Computed values

PdTi₂Hf₄Sb (Pm, No. 6) | DFT (PBEsol) | average DOS within approximately ±0.4 eV of the Fermi level: 1.009 states/eV per atom | Voigt–Reuss–Hill shear modulus: 58.56 GPa | VRH-averaged elastic modulus E: 152.7 GPa | maximum zone-centre phonon frequency ω_max of the modelled cell: 293.6 1/cm | ΔE_mix vs. Pm-3 Ti₆PdSb and Pm-3 Hf₆PdSb: 17.98 meV/atom | Poisson's ratio (Hill): 0.303